Computed values

compound  space group  case  functional  remark  maximum zone-center phonon frequency (no LO-TO splitting) [cm⁻¹]
GaN2Sc  P3m1, No. 156  on the lattice of InGaN2  r2SCAN meta-GGA  without LO-TO splitting  607
ScGa2Al3N6  C2/m  -  SevenNet-0 (machine-learned potential)  without LO-TO splitting  769
As4In5P  R3m, No. 160  -  PET-MAD-S 1.6 (machine-learned potential)  without LO-TO splitting  311
AgInCl4  C2/m  +1.5% biaxial strain in the (100) plane, other dimensions held  DFT-LDA  without LO-TO splitting  289
Mg2O6SiSn  R3, No. 146  +3% biaxial strain in the (0001) plane, other dimensions held  DFT (PBE)  without LO-TO splitting  631
CsCl-type AlPd  -  at 5 GPa  MEAM (force field)  without LO-TO splitting  273
Al2Hf  Fd-3m, No. 227  -  DFT (PBEsol)  without LO-TO splitting  501
Hf3N8Si3  P-6, No. 174  -  PET-OMAD-S (machine-learned potential)  without LO-TO splitting  955